DFT results

cyclo[C(CH3)(SiCl2)CHCHCHCH] adsorbed on Sc/Si-terminated ScSi(010) (axes c < a < b) by rev-vdW-DF2 (remark: some starts fell apart, so it may be short-lived) => shortest Si-Sc distance (adsorbate Si, surface Sc) 2.73 Å, shortest Cl-Sc distance (adsorbate Cl, surface Sc) 2.56 Å, shortest C-Sc distance (adsorbate C, surface Sc) 2.60 Å, maximum C-C bond length within the adsorbate 1.56 Å, d(C–Si) in the adsorbate 1.97 Å, largest Si-Cl bond length inside the adsorbate 2.31 Å